According to AM05, a substitutional Ta impurity at the Sn site in zinc tin antimonide (ZnSnSb2) [#122] (1 out of 8) has a total spin moment m_s of the cell of 0.926 Bohr magnetons and a largest single-site spin moment (m_max) of 0.500 Bohr magnetons.
At the GGA-PBEsol level, a substitutional Nb impurity at the Zn site (site 4 of 5) in 15R-zinc sulfide (20% Nb doping) (remark: doubtful: the cell isn't fully relaxed) shows a total spin moment m_s of the cell of 0.060 Bohr magnetons and a largest single-site spin moment (m_max) of 0.043 Bohr magnetons.
At the GGA-PBEsol level, a neutral O vacancy (site 3 of 4) in CuZn2P2O8 [P-1] (26-atom cell) shows a total spin moment m_s of the cell of 2 Bohr magnetons and a largest single-site spin moment (m_max) of 0.617 Bohr magnetons.
At the optB86b-vdW level, a substitutional Ra impurity at the Rb site (5-fold site) in HO2RbS [#12] (1 out of 8) shows a total spin moment m_s of the cell of 1 Bohr magnetons and a largest single-site spin moment (m_max) of 0.316 Bohr magnetons.